HSE06 predicts that Bi substituting for Cr in Fr2CrSe2 in Ibam (1 in 6) has a net spin moment of the cell of 21 μB and a largest spin moment on one atom of 3.893 μB.
PBEsol gives Cd-site Fe in orthorhombic CdP2 in Pna2_1, no. 33 (12.5% Fe) a net spin moment of the cell of 4 μB and a largest spin moment on one atom of 2.859 μB.